Computed values

Ge₂LaLiPd (I-4m2, #119); r2SCAN; ⟨ε_2^inter⟩ (800–2500 nm): 20
Sr3Ca2Al5Sn (P-6m2); r2SCAN; ⟨ε_2^inter⟩ (800–2500 nm): 25
BaAu2BiP (P21/m); r2SCAN+rVV10; ⟨ε_2^inter⟩ (800–2500 nm): 12
Ag₃In₃Zr₂ (Pmmm, #47); r2SCAN; ⟨ε_2^inter⟩ (800–2500 nm): 28
Hf3CoNi2 (P4/mmm); r2SCAN; ⟨ε_2^inter⟩ (800–2500 nm): 32
ThCr2Si2-type Co₂P₂Sm; r2SCAN; ⟨ε_2^inter⟩ (800–2500 nm): 21
Pd₈SbSn₂ (C2/m, #12); r2SCAN; ⟨ε_2^inter⟩ (800–2500 nm): 29
RuSc₂Zn₂ (I4/mmm, #139); r2SCAN; ⟨ε_2^inter⟩ (800–2500 nm): 29
As₄CaY₂Zr (P2/m, #10); r2SCAN; ⟨ε_2^inter⟩ (800–2500 nm): 9.1
Cu₃SbSe₄ (I-42m, #121); r2SCAN; ⟨ε_2^inter⟩ (800–2500 nm): 13
Sc3Ni2Ge3 (Cmcm); r2SCAN; ⟨ε_2^inter⟩ (800–2500 nm): 31
AlNi₅Y₁₂ (Immm, #71); r2SCAN; ⟨ε_2^inter⟩ (800–2500 nm): 39